When orthorhombic thiophosphoryl fluoride (space group Pmn2<sub>1</sub>) (under an applied pressure of 4 GPa) is calculated with HSE06+D3, the average electron effective mass is 0.59 mₑ.